First-principles data

r2SCAN molecular dynamics predicts that one impact of a neutral 50 eV Ne atom on bare monoclinic HfO2(-111) (incident along the normal, aimed at a point 0.1 Å from the highest Hf atom, on a line that passes 1.69 Å from O at the top and 0.10 Å from Hf 0.9 Å below the top, slab at 0 K, depths below the host's highest atom, negative above it) (remark: the pseudopotentials make the closest collision's repulsion too high; one trajectory, not a mean) has a ΔE$_{pot}$(t = 0.6 fs) of -0.01 eV, a ΔE$_{pot}$(t = 3.6 fs) of -0.01 eV, a ΔE$_{pot}$(t = 6.5 fs) of 0.12 eV, a ΔE$_{pot}$(t = 9.5 fs) of 1.50 eV, a ΔE$_{pot}$(t = 12.7 fs) of 20.04 eV and a ΔE$_{pot}$(t = 14.7 fs) of 45.12 eV.